Co4P4SeS3 (R3, No. 146) (-1.2% (10-10) biaxial strain) was studied in HSE06 hybrid DFT, where its calculated band gap equals 1.90 eV.

Ca3Zn3BiAs2H3 (R3, No. 146) was studied in HSE06 hybrid DFT, where its calculated band gap equals 1.77 eV.

RbZnGaBr6 (P312) (on the lattice of RbZnInBr6) was studied in GGA-PBEsol, where its calculated band gap equals 2.43 eV.

Within HSE06 hybrid DFT, LaAu5Zn (I-4m2, No. 119) is found to have a calculated band gap of 0.00 eV.

MgCd4Te5 (I-4m2) (-3% biaxial strain in the (001) plane) was studied in GGA-PBEsol, where its calculated band gap equals 0.90 eV.

Within r²SCAN+rVV10, CrAu5 (P4/mmm) (remark: not the ground state) is found to have a calculated band gap of 0.00 eV.

Within r2SCAN meta-GGA, Ti6C5 (C2/m) is found to have a calculated band gap of 0.00 eV.

In experiments on unstrained Sc2S3 (Fddd), the band gap is 2.8 eV. Within HSE06 hybrid DFT, scandium(III) sulfide (C2/m, No. 12) (uniaxial strain ∥ [010]: -2.25%, transverse dimensions constant) is found to have a calculated band gap of 1.97 eV.

Ag3Cu (P63/mmc, No. 194) was studied in HSE06 hybrid DFT, where its calculated band gap equals 0.00 eV.

Zr2B (R3m) was studied in WC, where its calculated band gap equals 0.00 eV.

InAl3As4 (P-43m, No. 215) was studied in r2SCAN meta-GGA, where its calculated band gap equals 1.87 eV.

Within r2SCAN meta-GGA, Sr2Mg2SiGe (Pmc21, No. 26) is found to have a calculated band gap of 0.26 eV.

In the lab, AgIn2 (C16, I4/mcm) shows a band gap of 0 eV (a metal, no gap). AgIn2 (P63/mmc, No. 194) was studied in GGA-PBEsol, where its calculated band gap equals 0.00 eV.

Within r²SCAN+rVV10, MgCdS2 (R3m, No. 160) is found to have a calculated band gap of 2.39 eV.

Al4P3As (P-4m2, No. 115) (+1% (001) biaxial strain) was studied in HSE06 hybrid DFT, where its calculated band gap equals 2.11 eV.

Pt2AuZn (Pmm2, No. 25) (in the Pt2CuZn lattice) was studied in WC, where its calculated band gap equals 0.00 eV.